Computed values

crystal & symmetry & case & method & isotropic ¹³C hyperfine coupling constant [MHz] & b(¹³C) (where A∥ = a + 2b) [MHz] & ∫(ρ↑ − ρ↓) dV over the atom's Voronoi cell [electrons] \\
\hline
4H-SiC & P63mc & Ag on Si's site, 4H polytype, charge -1, spin 1, on the hexagonal site of Si, about C3v symmetry, nucleus: C with 3 Si at 1.83 to 1.84 Å and 1 Ag at 2.14 Å, with the most spin, mean of 3 alike & PBEsol on HSE06 geometries & 14.5 & 14.2 & 0.325 \\
C & Fd-3m & Ni on C's site, charge 0, spin 1, about C3v symmetry, nucleus: C with 4 C at 1.52 to 1.55 Å, 3.91 Å from the atom with the most spin, mean of 6 alike & PBEsol on HSE06 geometries & 12.2 & 1.79 & 0.026 \\